Simulation summary

r2SCAN+rVV10 run on CsPd₂Bi₂ (space group No. 12), neutral Pd vacancy defect, Pd-rich finished: defect formation energy = 0.70 eV
r2SCAN+rVV10 run on Pb₀.₇₃₃Ru₀.₂₆₇Te (space group No. 225), disordered solid solution (remark: The cell didn't keep the structure that is given, since its atoms moved up to 1.6 Å from their sites and it was strained by 4%, so its values are those of a distorted form) finished: mean bond length d_av(Pb–Te) = 3.31 Å, mean bond length d_av(Ru–Te) = 2.85 Å